First-principles data

r²SCAN0 run on Bi5SbS4Te5 [#156], +2% (0001) biaxial strain finished: calculated Eg (direct) = 1.379 eV
HSE run on ordered In0.6Ga0.4As [#119] finished: calculated Eg (direct) = 0.578 eV